First-principles data

crystal  symmetry  functional  magnetic moment [μB per atom]
Nb2MoO6  P21/c  r2SCAN+rVV10  0.00
1T'-TaTe2  -  optB86b-vdW  0.00
Ba2TiO4  P21/c  HSE06  0.00
Mg3Se2S  Cc  r2SCAN  0.00
Ba3BiO  Pm-3m  r2SCAN  0.00
MgAg6Zn6  R-3  r2SCAN  0.00
SrCu2GeS4  P3221  r2SCAN  0.00
Bi11In20GaSe48  F222  HSEsol  0.00